DFT results

HSE06 on r²SCAN geometries run on amorphous InGaZnO4 generated with a cooling rate of 270 K/ps, Ga atom (bonded to 5 O; to 4 O without the defect; 2.51 Å from the defect) at interstitial H (charge -1; as a hydroxyl; nearest metals Zn at 2.1 Å, Ga at 2.3 Å, Ga at 2.5 Å, In at 2.9 Å and In at 3.2 Å) (remark: such values missed their lab check; a learned potential made the glass; metals trap two of the electrons, and in HSE06 such forms are almost never as stable as charge +1; includes a lasting rearrangement of the glass) finished: ⁷¹Ga quadrupole coupling constant (C_Q) = -17.4 MHz
r²SCAN run on cubic BN in F-43m, tensile loading in the [110] direction, uniaxial stress state (remark: past the first instability in r2SCAN) finished: volumetric strain at a tensile strain of 15% = 11.5 %, volumetric strain at a tensile strain of 17.5% = 13.4 %, volumetric strain at a tensile strain of 20% = 15.3 %, volumetric strain at a tensile strain of 22.5% = 17.3 %, volumetric strain at a tensile strain of 25% = 19.3 %, volumetric strain at a tensile strain of 27.5% = 21.3 %